Simulation summary

magnesium-doped wurtzite ZnS (4.17% of cation sites), stress-free, one quasi-random Zn46Mg2S48 cell, single domain / DFT (PBEsol) (remark: not checked against measurements) / e33 piezoelectric coefficient 0.19 C/m2 / e31 piezoelectric coefficient -0.16 C/m2 / e15 piezoelectric coefficient -0.11 C/m2 / piezoelectric stress constant e31,f of a clamped thin film -0.22 C/m2
Se-for-anion substituted Pca21 Hf₀.₅Zr₀.₅O₂, 1.56% of the anion sites, stress-free, one quasi-random Hf16Zr16O63Se cell, single domain, axis 1 the long one and 3 along the polarization as counted from fluorite / r²SCAN+rVV10 (remark: not checked against measurements) / e33 piezoelectric coefficient -1.42 C/m2 / e31 piezoelectric coefficient -1.52 C/m2 / e32 piezoelectric coefficient -1.46 C/m2 / e15 piezoelectric coefficient -0.15 C/m2 / e24 piezoelectric coefficient 0.66 C/m2